At the r2SCAN meta-GGA level, the (001) surface of Au5Cu4 [I4/mmm] (3.6 Å film) shows a surface energy of 1.4 J/m2. At the WC level, AuBaO₂(10-10) surface [#166] (10.9-Å-thick slab) (remark: doubtful: it includes the strain energy of another functional's geometry) shows a surface energy of 0.6 J/m2. At the r2SCAN meta-GGA level, the (100) surface of Mo5Ag [P2/m] (8.0 Å film) shows a surface energy of 2.9 J/m2. According to HISS, PdIr₂Fe(11-20) surface [#160] (5.4-Å-thick slab) (remark: doubtful: it includes the strain energy of another functional's geometry) has a surface energy of 2.3 J/m2. At the HSE06 hybrid DFT level, Sn₃Ru₂Ti₃(10-10) surface [#189] (12.6-Å-thick slab) (remark: doubtful: it includes the strain energy of another functional's geometry) shows a surface energy of 1.8 J/m2. At the r2SCAN meta-GGA level, Cu₂Ni(0001) surface [#164] (18.4-Å-thick slab) shows a surface energy of 1.7 J/m2. At the HSE06 hybrid DFT level, AlFe₃(100) surface [#139] (4.0-Å-thick slab) (remark: doubtful: it includes the strain energy of another functional's geometry) shows a surface energy of 1.9 J/m2. At the r2SCAN+SOC level, Zn₂Au₄LaMg(10-10) surface [#166] (3.9-Å-thick slab) (remark: doubtful: it includes the strain energy of another functional's geometry) shows a surface energy of 1.0 J/m2. According to r2SCAN+SOC, the (110) surface of Ti5Ru3 [P4/mmm] (6.5 Å film) (remark: doubtful: it includes the strain energy of another functional's geometry) has a surface energy of 2.4 J/m2. According to DFT (PBEsol), the (100) surface of Nb2WTiO8 [Cmmm] (3.4 Å film) has a surface energy of 1.4 J/m2. According to HSE06 hybrid DFT, MoNbN(100) surface [#129] (6.1-Å-thick slab) (remark: doubtful: it includes the strain energy of another functional's geometry) has a surface energy of 3.3 J/m2. At the vdW-DF-cx level, NiPd₄(001) surface [#139] (9.3-Å-thick slab) shows a surface energy of 2.1 J/m2. According to r2SCAN meta-GGA, the (010) surface of Sn6SSe5 [C2/m] (12.6 Å film) has a surface energy of 0.1 J/m2. At the r2SCAN meta-GGA level, Al₆Cu₂CoRu(11-20) surface [#156] (6.1-Å-thick slab) shows a surface energy of 1.7 J/m2. According to DFT-LDA, YMg₄Ca₅(110) surface [#123] (10.9-Å-thick slab) (remark: doubtful: it includes the strain energy of another functional's geometry) has a surface energy of 0.8 J/m2. According to r2SCAN meta-GGA, the (100) surface of NbPd8 [I4/mmm] (12.4 Å film) has a surface energy of 1.9 J/m2. At the r2SCAN+SOC level, Tl₃Ca(111) surface [#221] (16.5-Å-thick slab) (remark: doubtful: it includes the strain energy of another functional's geometry) shows a surface energy of 0.4 J/m2. According to HSEsol, Sc₂MgB₆(10-10) surface [#191] (9.3-Å-thick slab) (remark: doubtful: it includes the strain energy of another functional's geometry) has a surface energy of 3.3 J/m2. According to HSE06 hybrid DFT, CoCaLiH₆(110) surface [#216] (4.7-Å-thick slab) has a surface energy of 0.5 J/m2. At the HISS level, NaGeP(11-20) surface [#186] (9.0-Å-thick slab) (remark: doubtful: it includes the strain energy of another functional's geometry) shows a surface energy of 0.8 J/m2. According to r2SCAN meta-GGA, NbSrNO₂(100) surface [#108] (8.3-Å-thick slab) has a surface energy of 1.3 J/m2. According to DFT-LDA, the (100) surface of RbO2F2 [C2/m] (6.7 Å film) (remark: doubtful: it includes the strain energy of another functional's geometry) has a surface energy of 0.0 J/m2. At the SOGGA level, AuSrP(100) surface [#71] (8.6-Å-thick slab) (remark: doubtful: it includes the strain energy of another functional's geometry) shows a surface energy of 1.0 J/m2. At the r2SCAN meta-GGA level, Sn₃Au₃CuIn₂(11-20) surface [#156] (9.2-Å-thick slab) shows a surface energy of 0.5 J/m2. At the PET-OMat-S+D3(BJ) (machine-learned potential) level, Ga₅InN₆(100) surface [#5] (9.7-Å-thick slab) shows a surface energy of 2.0 J/m2. According to HISS, Al₄Cu₂Co(010) surface [#8] (6.9-Å-thick slab) (remark: doubtful: it includes the strain energy of another functional's geometry) has a surface energy of 1.7 J/m2. According to DFT (PBEsol), zircon-type CrLuO₄(110) surface (4.9-Å-thick slab) has a surface energy of 0.8 J/m2. According to r2SCAN meta-GGA, the (11-20) surface of TaNbC2 [R3m] (4.6 Å film) has a surface energy of 3.5 J/m2. According to PET-MAD-S 1.6 (machine-learned potential), the (010) surface of SrZnSn2 [P21/m] (11.3 Å film) has a surface energy of 0.6 J/m2. At the r2SCAN+SOC level, Pt(311) surface (5.9-Å-thick slab) (remark: doubtful: it includes the strain energy of another functional's geometry) shows a surface energy of 1.9 J/m2. As measured, Pt (Fm-3m) has a mean surface energy of 2.28 J/m² (at the melting point). At the DFT-LDA level, the (100) surface of ZrTiO4 [P-421m] (4.7 Å film) (remark: doubtful: it includes the strain energy of another functional's geometry) shows a surface energy of 1.1 J/m2. At the SOGGA level, CoFe₂Mn₂(010) surface [#69] (5.9-Å-thick slab) (remark: doubtful: it includes the strain energy of another functional's geometry) shows a surface energy of 2.9 J/m2.